Compound; Case; Theory; Remark; Calculated E_g [eV]
perovskite SrTiO3 with 2 Nb for Ti and 1 Sr vacancy in 8 formula units; lowest arrangement found, stress-free, space group P2; DFT-LDA; not checked against measurements; 1.9